crystal  symmetry  theory  remark  result
CaAlPO  Pmc21  r2SCAN  -  ε_s 9.5
Sr2CoTaO6  Fm-3m  r2SCAN+U  -  electronic dielectric constant 5.33; ε_ion 14.9; refractive index n 2.31; birefringence 0.000; below-bandgap Fresnel reflectance 0.156; α_e 16.6 Å³ per formula unit
RuGa2  Fddd  r2SCAN+SOC  The undoped crystal's own electrons and holes change the coefficient by 10 μV/K or more up to 10¹⁹ per cm³ at 600 K and up to 10¹⁹ at 900 K, and the second set's often at heavier doping and lower temperature too. Those values hang on the gap, and on giving electrons and holes the same relaxation time. HSE06 gives these bands a gap of 0.59 eV  Seebeck coefficient along c at zero doping and T = 300 K 251 μV/K; Seebeck coefficient along c at zero doping and T = 600 K 126 μV/K; Seebeck coefficient along c at zero doping and T = 900 K 105 μV/K
YPSe3S  P-1  r2SCAN+rVV10  -  phonon free energy F_ph(50 K) 36 meV per atom; phonon free energy F_ph(100 K) 32 meV per atom; phonon free energy F_ph(200 K) 12 meV per atom; phonon free energy F_ph(298 K) -18 meV per atom; phonon free energy F_ph(600 K) -151 meV per atom; phonon free energy F_ph(1000 K) -387 meV per atom